First-principles data

We ran r²SCAN on HfSiC2 (P3m1) (in the TiSiC2 lattice) and found that its conduction-band effective mass is 0.72 mₑ.
We ran vdW-DF2 on MoSeTe (R3m) and found that its conduction-band effective mass is 1.00 mₑ.
We ran GGA-PBEsol on ordered W0.75Mo0.25O3 (P4mm) (under 8 GPa) (remark: doubtful) and found that its conduction-band effective mass is 0.22 mₑ.
When Al2InN3 (Cc) (-1.5% biaxial strain parallel to (010)) is calculated with LAK, the conduction-band effective mass is 0.29 mₑ.
When ordered Pb4CdS2.5Te2.5 (Cm) (+2% strain along the [100] axis, no transverse cell relaxation) is calculated with GGA-PBE, the conduction-band effective mass is 0.28 mₑ.
When HfGeZrTiO8 (I-4) (+1.6% biaxial strain in the (001) plane) is calculated with GGA-PBEsol, the conduction-band effective mass is 2.47 mₑ.
When ZnCd4MgTe6 (Cm) (+1% (001) biaxial strain, out-of-plane dimension fixed) is calculated with LDA, the conduction-band effective mass is 0.06 mₑ.
When Ge2Si (Imma) (+1.5% shear, axes [001] and [100]) is calculated with GGA-PBEsol, the conduction-band effective mass is 0.19 mₑ.